DFT results

compound	case	functional	remark	forward barrier E_a,fwd, referenced to the adsorbed reactant [eV]	reverse barrier referenced to the products adsorbed separately [eV]	apparent activation energy relative to the gas-phase reactant [eV]
the reaction H2* → 2 H* on Al-terminated Al3Ta(110) precovered with 3.6 N(CH3)2 per nm²	1.4 nm² cell	rev-vdW-DF2	this method missed its lab check on clean surfaces' barriers; the saddle is mainly another motion than the bond's breaking	0.90	1.47	0.83